Crystal & Space group & Case & Theory & EA [eV] \\
\hline
NaLiZnSe2 & C2/m & (001) surface, 7.9 Å film & r²SCAN & 2.29 \\